- trigonal HfAl₄C₄ (P-3m1), holes: r2SCAN + spin-orbit coupling (remark: The undoped crystal's own electrons and holes change the coefficient by 10 μV/K or more up to 10²¹ per cm³ at 300 K, up to 10²¹ at 600 K and up to 10²¹ at 900 K, and the second set's often at heavier doping and lower temperature too. Those values, of which some even have their sign reversed, hang on the overlap, and on giving electrons and holes the same relaxation time. r2SCAN can close a real gap) thermopower at 900 K for a doping level of 1e+18 cm⁻³ -1 μV/K, thermopower at 900 K for a doping level of 1e+19 cm⁻³ -1 μV/K
- Ba2LaSnS5 (Cmc21), holes: r2SCAN + spin-orbit coupling (remark: The undoped crystal's own electrons and holes change the coefficient by 10 μV/K or more up to 10²¹ per cm³ at 300 K, up to 10²¹ at 600 K and up to 10²¹ at 900 K, and the second set's often at heavier doping and lower temperature too. Those values, of which some even have their sign reversed, hang on the overlap, and on giving electrons and holes the same relaxation time. r2SCAN can close a real gap. HSE06 gives these bands no gap) thermopower at 900 K for a doping level of 1e+19 cm⁻³ 6 μV/K
- NdTeCl (P4/nmm), holes: r2SCAN + spin-orbit coupling (remark: The undoped crystal's own electrons and holes change the coefficient by 10 μV/K or more up to 10¹⁸ per cm³ at 600 K and up to 10¹⁹ at 900 K, and the second set's often at heavier doping and lower temperature too. Those values hang on the gap, and on giving electrons and holes the same relaxation time. r2SCAN usually makes a gap too narrow. In the DFT code and without spin-orbit coupling, HSE06 gives these bands a gap of 1.00 eV) thermopower at 900 K for a doping level of 1e+18 cm⁻³ 17 μV/K
- kyawthuite (bismuth antimonate), holes: HSE06 + spin-orbit coupling thermopower at 900 K for a doping level of 1e+18 cm⁻³ 846 μV/K, thermopower at 900 K for a doping level of 1e+19 cm⁻³ 647 μV/K, thermopower at 900 K for a doping level of 1e+20 cm⁻³ 449 μV/K, thermopower at 900 K for a doping level of 1e+21 cm⁻³ 249 μV/K